Relaxed structures from a DFT study of these cases:
- a Si dangling bond (backed by three C) with added S near the interface of nitrided SiO2 on the polar faces of 4H-SiC
- a Si dangling bond (backed by three C) near the interface of nitrided SiO2 on the polar faces of 4H-SiC

They can include metastable forms and reference structures, such as a clean host or a free molecule. Learned potentials proposed many of the starting structures, and made any amorphous part.

A periodic cell (C83H2N13O62SSi122, charge +1), relaxed in r2SCAN:
283
Lattice="11.0972 0 0 -0.4268 11.089 0 -0.4669 -0.38 26.8402" pbc="T T T"
C 7.98 0.704 0.549
C 2.023 2.061 0.716
C 3.285 7.291 0.695
C 0.21 7.951 0.689
C 10.126 2.941 0.796
C 6.338 6.519 0.76
N 5.002 1.381 0.925
C 1.213 5.061 0.865
N 8.372 8.79 0.888
N 5.403 9.569 0.868
N 2.447 10.253 0.943
N 10.541 10.974 0.898
N 7.092 3.611 0.972
N 4.191 4.288 0.974
N 9.249 5.828 1.007
Si 9.726 1.138 1.307
Si 5.025 7.856 1.281
Si 1.993 8.554 1.331
Si 10.044 9.292 1.292
Si 7.101 10.01 1.253
Si 1.574 0.327 1.36
Si 6.677 1.907 1.351
Si 3.754 2.592 1.36
Si 0.761 3.335 1.424
Si 8.775 4.139 1.428
Si 5.839 4.78 1.436
Si 2.942 5.518 1.425
Si 8.047 7.08 1.402
Si 4.136 10.761 1.36
Si -0.159 6.253 1.466
C 9.681 1.137 3.214
C 6.707 1.861 3.244
C 4.991 7.777 3.2
C 1.992 8.501 3.231
C 10.124 9.242 3.21
C 7.126 10.032 3.186
C 4.14 10.737 3.25
C 1.576 0.382 3.252
C 3.71 2.596 3.26
C 0.743 3.338 3.293
C 8.829 4.092 3.298
C 5.853 4.832 3.303
C 2.88 5.568 3.295
C -0.121 6.291 3.319
C 7.978 7.061 3.279
Si 8.836 10.49 3.841
Si 6.274 0.144 3.874
Si 3.285 0.874 3.888
Si 0.298 1.609 3.881
Si 8.405 2.357 3.885
Si 5.423 3.094 3.896
Si 2.451 3.834 3.91
Si 10.545 4.565 3.919
Si 7.554 5.332 3.917
Si 4.581 6.067 3.902
Si 1.59 6.791 3.905
Si 9.688 7.542 3.901
Si 6.697 8.302 3.856
Si 3.708 9.011 3.861
Si 0.72 9.742 3.87
C 6.273 0.143 5.779
C 3.288 0.879 5.787
C 0.299 1.613 5.777
C 8.41 2.356 5.781
C 5.429 3.099 5.788
C 2.446 3.841 5.798
C 10.547 4.574 5.801
C 7.555 5.329 5.801
C 4.578 6.069 5.794
C 1.587 6.797 5.799
C 9.686 7.542 5.792
C 6.692 8.288 5.769
C 3.709 9.01 5.774
C 0.726 9.741 5.774
C 8.835 10.485 5.752
Si 1.58 0.376 6.392
Si 9.689 1.116 6.384
Si 6.704 1.866 6.406
Si 3.725 2.606 6.406
Si 0.735 3.342 6.402
Si 8.831 4.089 6.397
Si 5.849 4.83 6.414
Si 2.874 5.57 6.412
Si -0.129 6.31 6.403
Si 7.976 7.055 6.408
Si 4.992 7.79 6.41
Si 2.007 8.518 6.417
Si 10.116 9.263 6.402
Si 7.126 10.005 6.396
Si 4.139 10.735 6.405
C 1.583 0.373 8.28
C 9.69 1.113 8.269
C 6.703 1.871 8.301
C 3.73 2.611 8.291
C 0.737 3.347 8.29
C 8.825 4.096 8.275
C 5.844 4.829 8.31
C 2.876 5.573 8.301
C -0.133 6.317 8.286
C 7.977 7.051 8.31
C 4.99 7.787 8.311
C 2.006 8.518 8.326
C 10.118 9.267 8.303
C 7.124 10.003 8.297
C 4.138 10.735 8.31
Si -0.118 -0.098 8.924
Si 7.985 0.641 8.917
Si 4.995 1.375 8.932
Si 2.032 2.087 8.884
Si 10.095 2.847 8.855
Si 7.128 3.601 8.925
Si 4.14 4.334 8.944
Si 1.162 5.106 8.89
Si 9.268 5.811 8.916
Si 6.265 6.554 8.935
Si 0.291 8.03 8.944
Si 8.409 8.78 8.924
Si 5.418 9.504 8.938
Si 2.428 10.244 8.95
Si 3.29 7.29 8.959
C 10.091 2.849 10.706
C -0.113 -0.091 10.84
C 7.989 0.652 10.817
C 4.99 1.376 10.834
C 2.041 2.078 10.752
C 7.135 3.609 10.827
C 1.165 5.124 10.764
C 9.274 5.807 10.825
C 6.266 6.553 10.843
C 8.407 8.785 10.825
C 5.413 9.497 10.85
C 4.14 4.336 10.861
C 3.285 7.285 10.887
C 0.278 8.029 10.866
C 2.422 10.239 10.87
Si 0.732 3.347 11.152
Si 9.709 1.161 11.418
Si 6.697 1.885 11.433
Si 8.867 4.069 11.421
Si 7.987 7.046 11.399
Si 7.121 10.024 11.428
Si 1.587 0.403 11.497
Si 3.7 2.607 11.463
Si 5.856 4.827 11.474
Si 2.847 5.552 11.5
Si -0.127 6.291 11.483
Si 4.993 7.771 11.504
Si 1.984 8.51 11.494
Si 10.107 9.287 11.459
Si 4.138 10.739 11.462
C 0.737 3.348 12.879
C 9.73 1.198 13.314
C 6.683 1.896 13.308
C 8.906 4.056 13.339
C 7.991 7.037 13.273
C 7.12 10.041 13.319
C 3.682 2.617 13.38
C 5.892 4.834 13.397
C 2.827 5.52 13.448
C 1.962 8.501 13.39
C 10.083 9.309 13.391
C 4.137 10.727 13.359
C 1.582 0.42 13.503
C -0.14 6.27 13.496
C 4.99 7.751 13.493
Si 6.258 0.178 13.943
Si 0.359 1.851 13.897
Si 8.404 2.372 13.918
Si 2.213 3.744 13.901
Si -0.376 4.381 13.915
Si 7.647 5.3 13.907
Si 9.634 7.577 13.908
Si 6.754 8.294 13.898
Si 8.814 10.601 13.924
Si 3.33 0.895 14.019
Si 5.415 3.127 13.998
Si 3.674 9.018 13.959
Si 4.558 5.966 14.091
Si 1.576 6.752 14.098
Si 0.684 9.753 14.059
C 0.732 3.293 15.202
O 7.947 5.336 15.532
O 3.65 0.962 15.644
O 8.386 2.225 15.564
O 3.428 9.02 15.584
O 8.646 10.825 15.568
N 6.327 0.408 15.693
O 4.559 5.672 15.73
N 9.157 7.817 15.749
N 5.38 3.095 15.761
N 0.612 9.397 15.804
N 1.651 6.832 15.88
S 7.371 8.3 15.994
Si 7.949 0.781 16.2
Si 5.07 1.457 16.308
H 0.715 3.258 16.291
Si 2.074 8.486 16.3
O 10.422 5.455 16.538
Si 8.953 6.146 16.477
Si 5.006 4.472 16.757
Si 10.377 8.83 16.751
Si 0.62 6.27 17.16
O -0.106 7.647 17.661
O 7.937 0.862 17.78
O 3.897 3.905 17.837
O 6.115 5.121 17.76
O 2.429 8.546 17.84
O 4.923 1.507 17.925
O 8.36 6.432 17.909
O 9.655 9.681 17.899
O 1.116 5.679 18.597
Si 6.907 6.236 18.613
O 6.101 7.638 18.705
O 0.383 0.545 18.782
Si 4.011 2.576 18.779
O 2.538 1.966 19.015
Si 7.636 0.401 19.297
O 6.099 10.295 19.331
Si 10.019 10.482 19.269
Si 2.477 8.853 19.412
Si 1.757 0.72 19.637
O 2.178 10.428 19.588
Si 5.597 8.789 19.741
O 9.056 -0.112 19.845
O 3.998 8.66 19.89
O 7.371 1.75 20.139
O 7.389 5.745 20.062
Si 0.664 6.363 20.054
O 1.419 7.823 20.098
O 4.652 2.823 20.229
O 10.127 6.196 20.156
O -0.386 9.787 20.589
Si 8.806 5.484 20.823
O 8.945 3.858 20.907
O 1.325 0.892 21.201
O 6.206 8.408 21.175
Si 7.912 2.686 21.367
O 1.198 5.633 21.397
Si 5.131 2.613 21.76
O 6.554 3.372 21.943
Si 0.188 10.661 21.866
O 5.431 1.063 22.154
O 7.587 10.382 22.152
O 8.601 6.118 22.279
O 8.641 1.787 22.499
Si 6.588 9.179 22.53
O 10.503 -0.017 22.824
O 3.974 3.113 22.753
O 1.274 9.904 22.796
Si 8.946 0.282 23.016
Si 1.292 5.772 23.008
O 5.298 9.805 23.265
O 2.345 6.917 23.439
Si 5.271 0.237 23.541
Si 7.729 6.595 23.535
O 7.32 8.143 23.482
O 1.827 4.364 23.559
O 6.404 5.678 23.682
O -0.1 6.125 23.737
O 3.709 0.229 23.869
Si 3.18 3.651 24.045
Si 2.037 10.353 24.165
O 8.579 -0.026 24.577
O 4.591 7.305 24.678
O 6.123 0.877 24.782
O 4.196 4.667 24.786
Si 5.292 5.848 24.833
O 8.636 6.538 24.85
Si 2.995 7.517 24.786
O 2.58 9.053 24.93
O 1.499 0.12 25.13
O 2.647 2.52 25.071
Si 10.13 6.046 25.104
O -0.057 2.148 25.204
O 8.272 2.351 25.339
Si 7.585 0.86 25.517
O 9.982 4.461 25.456
Si 1.418 1.644 25.681
Si 9.732 2.903 25.816
O 2.534 6.696 26.117
O -0.272 7.14 26.121
O 6.124 5.863 26.212
H 0.791 4.686 26.615

A periodic cell (C83H2N13O62SSi122, charge +2, net moment 1 μB), relaxed in r2SCAN:
283
Lattice="11.0972 0 0 -0.4268 11.089 0 -0.4669 -0.38 26.8402" pbc="T T T"
C 7.984 0.704 0.543
C 2.025 2.058 0.712
C 6.334 6.512 0.747
C 3.28 7.275 0.672
C 0.218 7.937 0.669
C 10.128 2.94 0.792
N 5.004 1.379 0.923
C 1.214 5.053 0.862
N 8.378 8.787 0.887
N 5.405 9.57 0.865
N 2.451 10.255 0.941
N 10.543 10.972 0.897
N 7.092 3.609 0.969
N 4.19 4.282 0.972
N 9.247 5.825 1.006
Si 7.105 10.015 1.242
Si 9.725 1.139 1.298
Si 6.68 1.903 1.343
Si 5.03 7.866 1.275
Si 1.997 8.569 1.328
Si 10.047 9.296 1.285
Si 1.575 0.331 1.352
Si 3.754 2.586 1.354
Si 0.762 3.327 1.419
Si 8.775 4.133 1.421
Si 5.837 4.772 1.431
Si 2.941 5.503 1.423
Si 8.051 7.08 1.398
Si 4.141 10.765 1.355
Si -0.159 6.241 1.46
C 1.578 0.379 3.247
C 9.684 1.133 3.208
C 6.709 1.857 3.24
C 4.989 7.772 3.189
C 1.996 8.494 3.22
C 10.129 9.236 3.204
C 7.128 10.029 3.18
C 4.142 10.735 3.247
C 3.712 2.591 3.256
C 0.744 3.333 3.29
C 8.83 4.088 3.294
C 5.853 4.828 3.3
C 2.88 5.563 3.292
C -0.121 6.287 3.313
C 7.976 7.056 3.276
Si 8.834 10.492 3.837
Si 6.275 0.144 3.873
Si 3.285 0.873 3.888
Si 0.297 1.607 3.88
Si 8.404 2.355 3.883
Si 5.423 3.09 3.894
Si 2.451 3.828 3.909
Si 10.544 4.56 3.917
Si 7.554 5.327 3.915
Si 4.58 6.062 3.9
Si 1.588 6.785 3.903
Si 9.689 7.538 3.9
Si 6.699 8.302 3.855
Si 3.711 9.014 3.862
Si 0.72 9.746 3.869
C 8.836 10.48 5.747
C 6.275 0.139 5.777
C 3.289 0.874 5.785
C 0.3 1.607 5.774
C 8.411 2.351 5.779
C 5.43 3.094 5.786
C 2.446 3.835 5.795
C 10.547 4.569 5.799
C 7.555 5.324 5.799
C 4.578 6.064 5.79
C 1.585 6.791 5.795
C 9.685 7.537 5.788
C 6.692 8.283 5.765
C 3.709 9.005 5.769
C 0.727 9.735 5.768
Si 1.583 0.371 6.394
Si 9.691 1.11 6.387
Si 6.707 1.859 6.41
Si 3.727 2.6 6.409
Si 0.737 3.335 6.404
Si 8.833 4.083 6.402
Si 5.851 4.822 6.417
Si 2.875 5.562 6.412
Si -0.128 6.302 6.407
Si 7.977 7.047 6.412
Si 4.993 7.782 6.413
Si 2.008 8.511 6.419
Si 10.117 9.256 6.405
Si 7.128 9.997 6.398
Si 4.141 10.73 6.408
C 1.581 0.369 8.277
C 9.688 1.109 8.269
C 6.702 1.868 8.303
C 3.729 2.607 8.29
C 0.733 3.341 8.288
C 8.823 4.093 8.279
C 5.844 4.825 8.309
C 2.874 5.566 8.294
C -0.137 6.313 8.287
C 7.977 7.048 8.307
C 4.988 7.781 8.307
C 2.002 8.515 8.32
C 10.117 9.264 8.301
C 7.125 9.999 8.296
C 4.136 10.732 8.307
Si -0.118 -0.103 8.932
Si 7.986 0.634 8.924
Si 4.995 1.37 8.938
Si 2.033 2.083 8.889
Si 10.093 2.842 8.865
Si 7.129 3.596 8.934
Si 4.142 4.33 8.949
Si 1.162 5.099 8.893
Si 9.265 5.808 8.931
Si 6.269 6.548 8.941
Si 8.411 8.774 8.932
Si 5.417 9.498 8.939
Si 3.285 7.282 8.955
Si 0.29 8.024 8.951
Si 2.428 10.239 8.954
C 10.083 2.847 10.716
C -0.115 -0.09 10.841
C 7.985 0.648 10.825
C 4.987 1.373 10.835
C 2.039 2.075 10.752
C 7.134 3.606 10.833
C 1.16 5.117 10.757
C 9.267 5.809 10.839
C 6.269 6.551 10.84
C 8.411 8.785 10.828
C 5.409 9.492 10.842
C 4.141 4.335 10.859
C 3.273 7.278 10.867
C 0.274 8.025 10.862
C 2.418 10.236 10.866
Si 0.726 3.345 11.159
Si 9.706 1.157 11.436
Si 6.693 1.881 11.442
Si 8.86 4.073 11.445
Si 7.982 7.055 11.432
Si 7.117 10.012 11.43
Si 1.583 0.403 11.508
Si 3.697 2.608 11.469
Si 5.856 4.828 11.485
Si 2.839 5.548 11.499
Si -0.128 6.287 11.499
Si 4.978 7.76 11.485
Si 1.977 8.505 11.493
Si 10.112 9.288 11.479
Si 4.132 10.735 11.463
C 0.731 3.342 12.884
C 9.724 1.191 13.335
C 6.681 1.899 13.316
C 7.988 7.068 13.31
C 7.114 10.043 13.319
C 3.682 2.618 13.379
C 8.898 4.063 13.366
C 5.897 4.838 13.401
C 2.821 5.513 13.438
C 4.956 7.733 13.423
C 1.959 8.495 13.378
C 10.103 9.319 13.394
C 4.132 10.721 13.354
C 1.585 0.423 13.5
C -0.137 6.265 13.463
Si 6.245 0.173 13.939
Si 0.357 1.851 13.91
Si 8.403 2.373 13.939
Si 2.208 3.745 13.905
Si -0.377 4.391 13.922
Si 7.65 5.333 13.94
Si 6.687 8.292 13.907
Si 3.668 9 13.938
Si 8.811 10.577 13.941
Si 3.325 0.896 14.017
Si 5.411 3.135 14.003
Si 9.664 7.596 13.974
Si 4.545 5.963 14.076
Si 1.564 6.744 14.1
Si 0.709 9.752 14.084
C 0.732 3.304 15.208
O 3.635 0.964 15.64
O 8.384 2.208 15.581
O 7.942 5.452 15.553
O 3.476 8.961 15.562
O 8.568 10.766 15.577
N 6.308 0.428 15.684
O 4.557 5.68 15.715
N 9.443 7.79 15.701
N 5.373 3.103 15.761
N 0.714 9.423 15.827
N 1.641 6.806 15.873
S 6.662 8.515 16.037
Si 7.936 0.772 16.217
Si 5.041 1.473 16.315
H 0.717 3.274 16.297
Si 2.126 8.449 16.316
Si 8.983 6.29 16.468
O 10.379 5.448 16.663
Si -0.636 8.789 16.731
Si 5.012 4.492 16.76
Si 0.623 6.254 17.188
O 6.135 5.146 17.735
O 0.014 7.676 17.723
O 7.901 0.841 17.791
O 3.91 3.922 17.842
O 8.263 6.685 17.828
O 2.582 8.441 17.838
O 4.906 1.513 17.926
O 9.733 9.689 17.85
O 1.161 5.65 18.607
Si 6.891 6.289 18.592
O 0.303 0.626 18.827
Si 3.997 2.587 18.781
O 5.979 7.617 18.765
O 2.52 1.983 18.994
Si 10.016 10.468 19.244
Si 7.62 0.367 19.31
O 6.049 10.297 19.348
Si 2.472 8.848 19.389
O 2.098 10.418 19.419
Si 1.729 0.731 19.599
O 9.016 -0.229 19.818
Si 5.545 8.801 19.792
O 7.439 5.743 19.994
Si 0.689 6.357 20.039
O 3.953 8.741 20.01
O 10.15 6.186 20.134
O 1.426 7.822 20.096
O 7.405 1.723 20.155
O 4.644 2.814 20.231
O -0.372 9.79 20.571
Si 8.827 5.485 20.794
O 8.956 3.861 20.909
O 1.398 0.857 21.193
O 6.216 8.414 21.198
Si 7.929 2.686 21.368
O 1.215 5.63 21.392
Si 5.139 2.607 21.755
Si 0.209 10.652 21.846
O 6.562 3.366 21.932
O 5.432 1.056 22.155
O 8.599 6.132 22.249
O 7.592 10.401 22.173
O 8.659 1.804 22.516
Si 6.603 9.19 22.546
O 10.526 -0.001 22.801
O 3.994 3.112 22.762
O 1.274 9.885 22.801
Si 8.973 0.297 23.015
Si 1.312 5.768 22.993
O 5.31 9.802 23.29
O 2.367 6.911 23.436
Si 5.275 0.234 23.542
Si 7.743 6.604 23.513
O 7.341 8.154 23.498
O 1.84 4.365 23.566
O 6.412 5.692 23.676
O -0.077 6.13 23.731
O 3.715 0.22 23.882
Si 3.194 3.65 24.046
Si 2.036 10.347 24.161
O 8.614 -0.006 24.585
O 4.597 7.306 24.718
O 6.131 0.881 24.781
O 4.206 4.67 24.796
Si 5.305 5.848 24.827
O 8.65 6.529 24.834
Si 3.002 7.523 24.776
O 2.57 9.048 24.945
O 1.503 0.116 25.133
O 2.656 2.523 25.078
Si 10.143 6.041 25.082
O -0.053 2.148 25.202
O 8.27 2.368 25.345
Si 7.595 0.868 25.503
O 10.001 4.465 25.464
Si 1.425 1.643 25.67
Si 9.738 2.905 25.807
O 2.53 6.692 26.119
O -0.265 7.151 26.114
O 6.139 5.86 26.213
H 0.794 4.674 26.612

A periodic cell (C83H2N13O62SSi122, charge +3), relaxed in r2SCAN:
283
Lattice="11.0972 0 0 -0.4268 11.089 0 -0.4669 -0.38 26.8402" pbc="T T T"
C 7.978 0.708 0.538
C 2.019 2.062 0.708
C 6.325 6.515 0.743
C 3.272 7.274 0.659
C 0.219 7.937 0.66
C 10.122 2.944 0.785
N 5 1.383 0.92
C 1.208 5.055 0.856
N 8.377 8.792 0.887
N 5.401 9.576 0.862
N 2.448 10.261 0.939
N 10.539 10.976 0.894
N 7.087 3.613 0.966
N 4.184 4.284 0.97
N 9.242 5.831 1.004
Si 7.102 10.023 1.234
Si 1.571 0.338 1.345
Si 9.718 1.145 1.288
Si 6.676 1.906 1.336
Si 3.748 2.588 1.347
Si 5.025 7.876 1.272
Si 1.994 8.581 1.324
Si 10.044 9.305 1.279
Si 4.138 10.772 1.349
Si 0.756 3.329 1.411
Si 8.77 4.136 1.414
Si 5.831 4.773 1.426
Si 2.935 5.502 1.417
Si 8.049 7.086 1.394
Si -0.163 6.242 1.454
C 1.576 0.382 3.244
C 9.682 1.136 3.202
C 6.706 1.861 3.235
C 4.984 7.775 3.184
C 1.995 8.496 3.214
C 10.128 9.237 3.199
C 7.125 10.032 3.175
C 4.14 10.739 3.244
C 3.708 2.595 3.253
C 0.741 3.337 3.285
C 8.826 4.091 3.289
C 5.849 4.831 3.296
C 2.876 5.566 3.288
C -0.124 6.29 3.309
C 7.97 7.06 3.273
Si 8.83 10.498 3.832
Si 6.272 0.15 3.869
Si 3.282 0.878 3.886
Si 0.293 1.613 3.875
Si 8.4 2.36 3.877
Si 5.418 3.094 3.89
Si 2.447 3.831 3.905
Si 10.541 4.563 3.911
Si 7.549 5.33 3.911
Si 4.575 6.066 3.897
Si 1.585 6.788 3.9
Si 9.685 7.541 3.896
Si 6.695 8.308 3.852
Si 3.708 9.021 3.862
Si 0.716 9.753 3.867
C 8.835 10.481 5.742
C 6.273 0.142 5.773
C 3.288 0.877 5.783
C 0.299 1.61 5.769
C 8.41 2.353 5.772
C 5.429 3.097 5.782
C 2.446 3.839 5.792
C 10.546 4.571 5.793
C 7.553 5.326 5.794
C 4.576 6.068 5.787
C 1.585 6.795 5.793
C 9.683 7.539 5.785
C 6.689 8.286 5.763
C 3.708 9.009 5.768
C 0.727 9.736 5.767
Si 1.583 0.374 6.394
Si 9.691 1.111 6.383
Si 6.706 1.862 6.407
Si 3.728 2.603 6.408
Si 0.739 3.338 6.401
Si 8.833 4.084 6.396
Si 5.851 4.824 6.415
Si 2.876 5.565 6.413
Si -0.127 6.302 6.404
Si 7.975 7.046 6.41
Si 4.993 7.783 6.414
Si 2.009 8.512 6.422
Si 10.116 9.256 6.404
Si 7.127 9.999 6.397
Si 4.142 10.732 6.41
C 1.58 0.371 8.276
C 9.688 1.111 8.262
C 6.7 1.872 8.297
C 3.729 2.611 8.288
C 0.735 3.347 8.284
C 8.823 4.095 8.27
C 5.842 4.829 8.306
C 2.875 5.572 8.297
C -0.136 6.316 8.282
C 7.974 7.05 8.304
C 4.987 7.786 8.308
C 2.004 8.517 8.324
C 10.116 9.265 8.299
C 7.123 10.003 8.292
C 4.136 10.735 8.308
Si -0.118 -0.102 8.931
Si 7.985 0.637 8.923
Si 4.996 1.371 8.94
Si 2.035 2.084 8.89
Si 10.096 2.844 8.858
Si 7.129 3.599 8.932
Si 1.165 5.104 8.896
Si 9.269 5.807 8.924
Si 6.266 6.55 8.942
Si 8.409 8.775 8.93
Si 5.418 9.499 8.946
Si 4.143 4.332 8.952
Si 3.291 7.286 8.968
Si 0.292 8.026 8.953
Si 2.43 10.241 8.959
C 10.088 2.849 10.704
C -0.115 -0.092 10.839
C 7.986 0.652 10.815
C 4.988 1.376 10.833
C 2.041 2.076 10.752
C 7.134 3.61 10.825
C 1.163 5.126 10.762
C 9.273 5.808 10.824
C 6.264 6.554 10.842
C 8.405 8.785 10.823
C 5.411 9.497 10.849
C 4.139 4.337 10.86
C 3.284 7.285 10.887
C 0.276 8.028 10.865
C 2.42 10.239 10.869
Si 0.727 3.35 11.158
Si 9.705 1.164 11.427
Si 6.693 1.888 11.444
Si 8.864 4.071 11.432
Si 7.984 7.047 11.41
Si 7.117 10.026 11.439
Si 1.582 0.405 11.512
Si 3.697 2.61 11.476
Si 5.853 4.828 11.486
Si 2.843 5.553 11.511
Si -0.131 6.292 11.498
Si 4.99 7.772 11.517
Si 1.979 8.511 11.504
Si 10.103 9.288 11.471
Si 4.134 10.741 11.473
C 0.737 3.347 12.882
C 9.729 1.198 13.314
C 6.683 1.897 13.309
C 8.907 4.055 13.34
C 7.99 7.038 13.274
C 7.118 10.042 13.32
C 3.682 2.617 13.381
C 5.893 4.834 13.398
C 2.827 5.52 13.449
C 1.961 8.501 13.389
C 10.081 9.309 13.392
C 4.137 10.727 13.36
C 1.581 0.419 13.503
C -0.141 6.27 13.495
C 4.989 7.751 13.493
Si 0.356 1.852 13.905
Si 8.402 2.374 13.928
Si 2.211 3.745 13.911
Si -0.376 4.383 13.927
Si 7.647 5.301 13.915
Si 9.631 7.579 13.922
Si 6.753 8.294 13.91
Si 8.811 10.603 13.934
Si 6.255 0.18 13.956
Si 3.329 0.896 14.029
Si 5.414 3.129 14.012
Si 3.671 9.019 13.966
Si 4.557 5.967 14.102
Si 1.575 6.754 14.108
Si 0.682 9.751 14.07
C 0.731 3.292 15.206
O 7.949 5.336 15.534
O 3.649 0.964 15.646
O 8.386 2.226 15.567
O 3.425 9.022 15.585
O 8.643 10.829 15.57
N 6.326 0.412 15.696
O 4.559 5.671 15.732
N 9.156 7.815 15.75
N 5.379 3.098 15.765
N 0.611 9.394 15.805
N 1.654 6.832 15.88
S 7.372 8.301 15.999
Si 7.948 0.784 16.213
Si 5.068 1.459 16.32
H 0.715 3.255 16.294
Si 2.075 8.486 16.312
O 10.427 5.454 16.525
Si 8.957 6.141 16.485
Si 5.006 4.475 16.771
Si 10.377 8.829 16.76
Si 0.623 6.266 17.163
O -0.105 7.642 17.66
O 7.934 0.865 17.788
O 3.894 3.906 17.839
O 6.12 5.124 17.763
O 2.431 8.544 17.846
O 4.922 1.511 17.932
O 8.362 6.433 17.912
O 9.65 9.68 17.899
O 1.12 5.673 18.593
Si 6.91 6.237 18.624
O 6.109 7.642 18.705
O 0.39 0.536 18.782
Si 4.009 2.58 18.789
O 2.539 1.966 19.025
Si 7.638 0.402 19.309
O 6.101 10.296 19.338
Si 10.021 10.48 19.272
Si 2.483 8.851 19.421
Si 1.76 0.716 19.642
O 2.184 10.425 19.596
Si 5.601 8.789 19.744
O 9.06 -0.11 19.851
O 4.004 8.654 19.896
O 7.396 5.749 20.07
Si 0.672 6.358 20.051
O 1.426 7.816 20.102
O 7.374 1.751 20.151
O 4.657 2.837 20.233
O 10.137 6.194 20.16
O -0.385 9.776 20.588
Si 8.815 5.486 20.826
O 8.953 3.862 20.918
O 1.325 0.883 21.206
O 6.212 8.404 21.179
Si 7.921 2.689 21.374
O 1.213 5.618 21.389
Si 5.14 2.616 21.759
Si 0.188 10.65 21.862
O 6.562 3.368 21.959
O 5.419 1.061 22.15
O 7.577 10.393 22.157
O 8.615 6.126 22.286
O 8.656 1.792 22.508
Si 6.584 9.183 22.528
O 10.507 -0.034 22.829
O 3.988 3.119 22.762
O 1.273 9.892 22.799
Si 8.954 0.283 23.01
Si 1.31 5.765 22.992
O 5.29 9.8 23.268
O 2.368 6.911 23.428
Si 5.264 0.234 23.532
Si 7.739 6.613 23.529
O 7.317 8.155 23.493
O 1.833 4.367 23.576
O 6.416 5.689 23.689
O -0.075 6.138 23.733
O 3.707 0.223 23.886
Si 3.191 3.651 24.047
Si 2.029 10.35 24.162
O 8.591 -0.016 24.58
O 4.592 7.306 24.725
O 6.117 0.878 24.778
O 4.2 4.671 24.804
Si 5.299 5.846 24.827
Si 2.998 7.527 24.766
O 8.649 6.559 24.853
O 2.56 9.047 24.947
O 1.494 0.116 25.137
O 2.655 2.523 25.081
Si 10.137 6.047 25.076
O -0.057 2.156 25.198
O 8.262 2.366 25.339
Si 7.582 0.869 25.492
O 9.987 4.472 25.46
Si 1.419 1.646 25.663
Si 9.729 2.908 25.796
O 2.524 6.692 26.117
O -0.257 7.158 26.114
O 6.134 5.867 26.217
H 0.788 4.674 26.606
